With DFT-PBE, we obtain for neutral Si on the Ti site (SiTi) in Nb2Si4TaTi (Pmm2) (32-atom supercell) a density of states within about 0.4 eV of the Fermi level of 0.481 states/eV per atom.

Calculations on a Se-on-P substitution (SeP) in antifluorite Ir2P (1/8 substitution) with DFT-PBEsol yield a density of states within about 0.4 eV of the Fermi level of 0.338 states/eV per atom.